Simulation summary

According to PET-OMat-S (machine-learned potential), trigonal S4 Se4 Sn2 Ti1 Zr1 (P3m1) (remark: doubtful: it includes the strain energy of another functional's geometry) has a heat of formation of -0.8 eV/atom. According to DFT-r2SCAN, trigonal Cd3 Mg3 S5 Se1 (P3m1) (remark: doubtful: it includes the strain energy of another functional's geometry) has a heat of formation of -1.2 eV/atom. At the vdW-DF-cx level, TiNbN2 (C2/m) (remark: doubtful: it includes the strain energy of another functional's geometry) shows a heat of formation of -1.5 eV/atom. At the MACE-MPA-0 (machine-learned potential) level, La2LuAlO6 (P4/mmm) shows a heat of formation of -3.4 eV/atom. According to PET-OMAD-S (machine-learned potential), trigonal Au1 In2 P3 (P3m1) has a heat of formation of 0.0 eV/atom. Experimentally, SiC (F-43m) has a formation enthalpy of -65.3 kJ/mol (β, cubic, 298 K). According to LAK, 3C-carborundum (remark: doubtful: it includes the strain energy of another functional's geometry) has a heat of formation of -0.3 eV/atom. According to PET-OMat-S (machine-learned potential), hexagonal Al9 Cd1 Co1 Mo1 (P6̄m2) has a heat of formation of -0.1 eV/atom. At the DFT-PBEsol level, rhombohedral La4 O12 Ti3 (R3̄) (remark: doubtful: it includes the strain energy of another functional's geometry) shows a heat of formation of -3.5 eV/atom.